{"formula": "MgTe", "sg": "Fm-3m", "xc": "r2SCAN meta-GGA", "remark": "doubtful", "me* [m₀]": 0.23}